Computed values

Q: What does DFT-r2SCAN give for a rhombohedral AsB4PSb2(11-20) slab [R3m] (5.2 Å thick film)?
A: The γ_surf is 1.28 J m-2.

Q: What does DFT-r2SCAN give for the (100) surface of W2RuPt [I4/mmm] (7.8 Å film)?
A: The γ_surf is 3.42 J m-2.

Task: estimate the N12 result for the (0 0 1) surface plane of orthorhombic hafnium chromium nitride (Hf2CrN3) [Immm] (9.2 Å thick film) (remark: doubtful: it includes the strain energy of another functional's geometry).
Answer: γ_surf 3.15 J m-2

Q: What does DFT-HSE06 give for a rhombohedral intermetallic BaPd2Au(11-20) slab [R-3m] (11.6 Å thick film) (remark: doubtful: it includes the strain energy of another functional's geometry)?
A: The γ_surf is 0.80 J m-2.

Q: What does DFT-r2SCAN give for the (10-11) surface plane of rhombohedral niobium nitride (Nb3N2) [R-3c] (8.7 Å thick film)?
A: The γ_surf is 2.47 J m-2.

Task: estimate the r2SCAN+rVV10 result for the (100) surface of Ge2Si2C [Imm2] (5.4 Å film) (remark: doubtful: it includes the strain energy of another functional's geometry).
Answer: γ_surf 1.42 J m-2

Q: What does r2SCAN+SOC give for the (001) surface of WPt2 [Cmcm] (11.3 Å film)?
A: The γ_surf is 2.12 J m-2.

Task: estimate the PET-OMat-S (machine-learned potential) result for the (100) surface of Co2Pt2Ni5 [C2/m] (10.2 Å film).
Answer: γ_surf 2.44 J m-2

Task: estimate the PET-OMat-S (machine-learned potential) result for the (110) surface of YHf2Rh3 [P4/mmm] (9.1 Å film).
Answer: γ_surf 1.28 J m-2

Task: estimate the rev-vdW-DF2 result for a tetragonal intermetallic SrMg4(1 1 0) slab [I4/m] (15.2 Å thick film) (remark: doubtful: it includes the strain energy of another functional's geometry).
Answer: γ_surf 0.63 J m-2

Task: estimate the WC result for the (0 0 1) surface plane of tetragonal sodium tin selenide (Na4SnSe4) [P-421c] (10.9 Å thick film) (remark: doubtful: it includes the strain energy of another functional's geometry).
Answer: γ_surf 0.36 J m-2

Q: What does DFT-PBEsol give for an orthorhombic intermetallic MnFe3Co2(0 1 0) slab [Cmmm] (11.9 Å thick film)?
A: The γ_surf is 2.79 J m-2.

Task: estimate the PET-OMAD-S (machine-learned potential) result for the (100) surface of Cd2ZnSeTe2 [Cmc21] (19.8 Å film).
Answer: γ_surf 0.25 J m-2

Q: What does PET-OMAD-S (machine-learned potential) give for a trigonal ordered Hf1.5Zr0.5BiP(11-20) slab [P3m1] (9.5 Å thick film)?
A: The γ_surf is 1.54 J m-2.

Task: estimate the SevenNet-l3i5 (machine-learned potential) result for a rhombohedral intermetallic NiCu3Al(11-20) slab [R3m] (9.1 Å thick film).
Answer: γ_surf 1.63 J m-2

Task: estimate the HSE12 result for the (10-10) surface of CsKNa2Te2 [P-3m1] (9.3 Å film) (remark: doubtful: it includes the strain energy of another functional's geometry).
Answer: γ_surf 0.46 J m-2